{"compound": "ZrTiSi2N4O2", "space_group": "P1", "method": "LDA+U", "remark": "doubtful: it includes the strain energy of another functional's geometry", "energy of mixing from TiSiN2O and ZrSiN2O in the Cc structure [meV/atom]": 7.316}